Calculated properties

[HSE06] Sc2CoAs in Amm2 (remark: doubtful: it includes the strain energy of another functional's geometry): formation energy = -0.8 eV per atom
[HSE06] Ag3Cu2 in R-3m, (10-11) surface, 12.0 Å thick film (remark: doubtful: it includes the strain energy of another functional's geometry): surface formation energy = 0.9 J/m²
[r2SCAN] YIrZn4 in F-43m, V_{Ir}×, simulation box of 24 atoms: mean radial shift ⟨Δr⟩ of the defect's first neighbours (negative if inward) = 0.017 Å, maximum displacement of a host atom from its unrelaxed position = 0.086 Å
[r2SCAN] PdIn in Pm-3m, Si substituting for Pd, 1 in 16: energy of substitution = 2.8 eV
[PBEsol] Pt2In3 in P-3m1, (0001) surface, 11.1 Å thick film (remark: doubtful): work function = 4.2 eV
[HSE06] Hf3Ti2In3 in P6_3/mcm, (10-10) surface, 14.2 Å thick film (remark: doubtful: it includes the strain energy of another functional's geometry): surface formation energy = 1.7 J/m²
[r2SCAN] Sc5Ru4In in P4/mmm, (110) surface, 9.1 Å thick film: average nearest-neighbor distance = 2.723 Å, slab thickness between the outermost nuclei = 7.111 Å, minimum interatomic distance = 2.617 Å
[r2SCAN+SOC] Mg4PdAg2 in R-3m, Hg_{Ag}, site fraction 1/8: density of states within about 0.4 eV of the Fermi energy = 0.302 states/eV per atom